Simulation summary

According to PW91, TaNbLi2O6 (#146) has a hole mass (harmonic mean over directions) of 1.797 m_e.
At the r2SCAN meta-GGA level, RbCs2AsBr6 (#225) ((001) biaxial strain, ε = +1.5%) shows a hole mass (harmonic mean over directions) of 1.256 m_e, an energy relative to the unstrained cell of 1.972 meV/atom and a mean in-plane stress, positive in tension of 0.559 GPa.
According to LAK, CSi2O6 (#5) has a hole mass (harmonic mean over directions) of 2.774 m_e.
According to r2SCAN meta-GGA, Sc2PbSnO6 (R3) (+6.75% shear strain between [1-100] and [11-20]) (remark: doubtful) has a hole mass (harmonic mean over directions) of 2.235 m_e.
At the r2SCAN+rVV10 level, Zr2SrBaO6 (#123) (remark: doubtful) shows a hole mass (harmonic mean over directions) of 1.226 m_e.
At the rev-vdW-DF2 level, GaB3N4 (#12) shows a hole mass (harmonic mean over directions) of 0.810 m_e.
At the DFT (PBE) level, ZrPbO3 (#38) (+2% [010] uniaxial strain) shows a hole mass (harmonic mean over directions) of 0.619 m_e, an energy relative to the unstrained cell of 2.995 meV/atom and a uniaxial stress, positive in tension of 3.366 GPa.
At the rev-vdW-DF2 level, Cu2ZnTiS4 (I-42m) (remark: doubtful) shows a hole mass (harmonic mean over directions) of 2.380 m_e.
At the DFT (PBE) level, Zr2SrPbO6 (#99) (remark: doubtful) shows a hole mass (harmonic mean over directions) of 1.957 m_e.
At the r2SCAN meta-GGA level, γ-CuBr (F-43m) shows a hole mass (harmonic mean over directions) of 0.639 m_e. Experimentally, it has a hole mass of 1.4 m_e (from emission band temperature shift, exciton-electron collision emission).
According to DFT (PBE), ZnMgTe2O8 (#3) (remark: doubtful) has a hole mass (harmonic mean over directions) of 4.073 m_e.
At the r2SCAN meta-GGA level, NiRbCl3 (#194) ((0001) biaxial strain, ε = -0.75%) (remark: doubtful) shows a hole mass (harmonic mean over directions) of 1.394 m_e.
At the rSCAN level, Hf2ScKO6 (#38) (at 15 GPa) shows a hole mass (harmonic mean over directions) of 1.669 m_e.
At the r2SCAN meta-GGA level, ZrO2 (P42/nmc) (at 7.5 GPa) (remark: doubtful) shows a hole mass (harmonic mean over directions) of 1.150 m_e.
According to WC, SnKCsCl6 (#216) (-2.4% [001] uniaxial strain) (remark: doubtful) has a hole mass (harmonic mean over directions) of 1.818 m_e.
According to r2SCAN meta-GGA, Sc3AlN4 (P-43m) (-1.5% uniaxial strain along [110]) has a hole mass (harmonic mean over directions) of 2.135 m_e, an energy relative to the unstrained cell of 1.578 meV/atom and a uniaxial stress, positive in tension of -2.421 GPa.
According to r2SCAN meta-GGA, Zn5S3SeTe (Imm2) (-1.5% biaxial strain in the (001) plane) (remark: doubtful) has a hole mass (harmonic mean over directions) of 0.466 m_e.
At the DFT (PBE) level, ZnMgSe2 (#8) (-2.4% [001] uniaxial strain) shows a hole mass (harmonic mean over directions) of 0.411 m_e, an energy relative to the unstrained cell of 2.538 meV/atom and a uniaxial stress, positive in tension of -1.229 GPa.
At the r2SCAN meta-GGA level, Mg3SSe2 (#156) shows a hole mass (harmonic mean over directions) of 0.655 m_e.
According to PBE+D3(BJ), AlAsS2Se2 (#81) (-1% [110] uniaxial strain) (remark: doubtful: the differences between the cells may be largely numerical noise or rounding) has a hole mass (harmonic mean over directions) of 0.659 m_e.
According to DFT (PBE), HfZr2SiO8 (I-4) (at 20 GPa) has a hole mass (harmonic mean over directions) of 1.944 m_e.
At the DFT (PBEsol) level, SnZnO2 (R3m) shows a hole mass (harmonic mean over directions) of 0.635 m_e.
At the DFT (PBEsol) level, lonsdaleite (C) (P63/mmc) (at 6 GPa) shows a hole mass (harmonic mean over directions) of 0.454 m_e. Experimentally, C (diamond, Fd-3m) at ambient pressure has a hole mass of 0.75 m_e (Hall effective mass).
According to r2SCAN meta-GGA, Cd4SeTe3 (#25) ((100) biaxial strain, ε = -1.5%) has a hole mass (harmonic mean over directions) of 0.227 m_e, an energy relative to the unstrained cell of 3.625 meV/atom and a mean in-plane stress, positive in tension of -1.029 GPa.